Computed values

formula & symmetry & system & method & remark & result \\
\hline
C$_{20}$H$_{44}$Li$_{2}$N$_{4}$ & P$\bar{1}$ & O atom occupying a N lattice site, site 2i at 0.11 0.59 0.21 & r²SCAN+rVV10 with HSE06 band edges & - & unpaired electrons (charge +1) 0.00; unpaired electrons (charge 0) 1; unpaired electrons (charge -1) 0.00 \\
AlCuSSe & I2$_{1}$2$_{1}$2$_{1}$ & Se vacancy & r²SCAN with HSE06 band edges & - & unpaired electrons (charge +2) 0.00; unpaired electrons (charge 0) 0.00; unpaired electrons (charge -1) 1; unpaired electrons (charge -2) 0.00 \\
Al$_{2}$B$_{2}$F$_{2}$O$_{6}$Sn & I4$_{1}$/amd & Si atom occupying a B lattice site & r²SCAN with HSE06 band edges & - & unpaired electrons (charge +1) 0.00; unpaired electrons (charge 0) 1; unpaired electrons (charge -1) 0.00; unpaired electrons (charge -2) 1; unpaired electrons (charge -3) 0.00 \\
LiNbO3-type ZnTiO3 & R3c & Zn vacancy & r²SCAN with HSE06 band edges & - & unpaired electrons (charge +3) 1; unpaired electrons (charge +2) 0.00; unpaired electrons (charge -2) 0.00 \\
LaMg$_{2}$N$_{4}$Nb & Pmn2$_{1}$ & Nb-on-Mg antisite defect & r²SCAN with HSE06 band edges & - & unpaired electrons (charge +3) 0.00; unpaired electrons (charge +2) 1; unpaired electrons (charge +1) 2 \\
β-germanium(IV) selenide & - & Sb atom occupying a Ge lattice site, site 4e at 0.16 0.5 0.3 & r²SCAN+rVV10 with HSE06 band edges & - & unpaired electrons (charge +1) 0.00; unpaired electrons (charge 0) 1; unpaired electrons (charge -1) 0.00 \\
AuGaS$_{2}$ & Cc & Fe atom occupying a Ga lattice site & r²SCAN with HSE06 band edges & - & unpaired electrons (charge 0) 5; unpaired electrons (charge -1) 4 \\
magnesium ditantalate & P4$_{2}$/mnm & O self-interstitial & r²SCAN with HSE06 band edges & further charges may be stable & unpaired electrons (charge 0) 0.00; unpaired electrons (charge -1) 1; unpaired electrons (charge -2) 0.00 \\